amorphous Ga-Zn-O with Ga:Zn = 2:1, Ga atom (bonded to 4 O; 2.99 Å from the defect) at an O vacancy holding two H (charge +2; as one H on metal and a hydroxyl; the missing O was bonded to 2 Ga and 1 Zn; nearest metals Ga at 1.8 Å, Ga at 1.9 Å, Zn at 3.2 Å, Ga at 3.4 Å and Ga at 3.5 Å) / HSE06 on r²SCAN geometries (remark: such values missed their lab check; a learned potential made the glass) / ⁷¹Ga quadrupole coupling constant (C_Q): -30.3 MHz
diamond cubic Si (Fd-3m), Bi on Si's site next to Pt on Si's site, charge 0, spin 1/2, about Cs symmetry, nucleus: Si with 3 Si at 2.34 Å and 1 Bi at 2.62 Å, 4.34 Å from the atom with the most spin, mean of 2 alike / r²SCAN on HSE06 geometries (remark: the ground state is unsure) / local spin population from Voronoi analysis: 0.042 electrons
SiH₂ adsorbed on CsCl-type RuSi(110), Ru/Si termination, Si precoverage 14.4 nm⁻², 0.97 nm² cell / rev-vdW-DF2 (remark: this method missed its lab check on clean surfaces; the surface itself rearranges) / energy of formation from SiH₄(g) and H₂(g): -0.29 eV / shift in adsorption energy vs. the clean surface (positive if weaker): 0.53 eV
amorphous In-Zn-O with In:Zn = 1:3, Zn atom (bonded to 4 O; 2.48 Å from the defect) at an O vacancy (charge +2; the missing O was bonded to 1 In and 3 Zn; nearest metals Zn at 2.3 Å, Zn at 2.3 Å, Zn at 2.5 Å, In at 2.5 Å and Zn at 3.1 Å) / HSE06 on r²SCAN geometries (remark: such values missed their lab check; a learned potential made the glass; includes a lasting rearrangement of the glass) / ⁶⁷Zn NQCC (C_Q): 39.4 MHz
Nb(CH₃O)₅ + HCl → Nb(CH₃O)₄Cl + CH₃OH protolysis transition state in the gas phase, singlet path / ωB97X-D3(BJ) / interatomic distance R(H-O) of the incipient bond: 1.12 Å / Mayer bond order of the forming H-O bond: 0.54
2H-MoS2 (P63/mmc) with Si on 2.08% of the S sites (7.7×10²⁰ cm⁻³), bulk layered crystal, periodic array of neutral dopants, at the undoped r2SCAN+rVV10 lattice, site symmetry 3m / r²SCAN+rVV10 (remark: not checked against measurements) / average first-shell distance around silicon: 2.417 Å / shift of Si away from its nominal lattice site: 0.01 Å / avg. NN bond length of the replaced host atom (undoped): 2.405 Å
clean monoclinic ZrO₂(-111) surface, Si atom (bonded to 3 H and N, and to O of the surface) of intact adsorbed trisilylamine, coverage 0.75 per nm² / PBEsol ΔSCF on r²SCAN+rVV10 geometries (remark: its lab check passed, but had no case like this; at best metastable, as a reacted form is lower) / EB(Si 2p3/2) (adsorbate-free surface E_vac = 0, calibrated to one experimental line): 105.61 eV
amorphous In-Ga oxide (In:Ga = 2:1), O atom (bonded to 2 In and 1 Ga; to 3 In without the defect; 2.90 Å from the defect) at interstitial H (charge -1; as a hydroxyl; nearest metals Ga at 2.4 Å, In at 2.5 Å, In at 2.6 Å, In at 2.6 Å and In at 2.9 Å) / r2SCAN (remark: such values missed their lab check; a learned potential made the glass; it may ionize in a larger cell; metals trap two of the electrons, and in HSE06 such forms are almost never as stable as charge +1) / oxygen-17 quadrupolar coupling C_Q: 5.30 MHz / EFG asymmetry parameter η: 0.36
single osmium atom on the (0001) face of ruthenium / r²SCAN+rVV10 (remark: this method missed its lab check on metal adatoms) / adsorption energy relative to the free atom (negative = bound): -6.435 eV
uncovered (110) face of tantalum, surface Ta atom (bonded to 10 Ta, and to Si of the adsorbate; level with the adsorbate-free surface's top heavy atom) beside the adsorbed product of the step SiHMe3 → SiMe3* + H*, coverage 0.81 per nm² / r²SCAN+rVV10 (remark: the product may have lower forms) / Ta-Ta bond length (min): 2.78 Å / upper end of the Ta–Ta bond-length range: 3.30 Å / Ta–Si(ads) bond length: 2.75 Å
SiC (F-43m), Mg on Si's site at the Si core of the 90° Shockley partial, Burgers vector 1/6⟨112⟩, line along ⟨110⟩, glide plane (111), core structure: glide set, with the double-period reconstruction, one defect per 12.3 Å of line / r2SCAN (remark: not checked against measurements) / core-site defect level (+1/0) above bulk Ev: 0.66 eV / core-site defect level (0/-2) above bulk Ev: 1.57 eV / bulk defect level (+1/0) above Ev: 0.21 eV / bulk defect level (0/-1) above Ev: 0.53 eV / bulk defect level (-1/-2) above Ev: 1.00 eV
breaking of the Si-O bond in Si(OH)₃-OB(OH)₃⁻ (a model cluster for borosilicate glass) by H₂PO₄⁻ in aqueous solution, 3 further explicit waters, etchant at 1 mol/L, associative path / r²SCAN-D4/SMD//B3LYP-D4 (remark: this method missed its lab check; the change with temperature is unreliable; continuum solvation is poor at so high a charge) / base-10 logarithm of the per-bond Eyring rate in s⁻¹ at 80 °C and an etchant concentration of 1 mol L⁻¹: 5.0 / base-10 logarithm of the per-bond Eyring rate in s⁻¹ at 160 °C and an etchant concentration of 1 mol L⁻¹: 5.0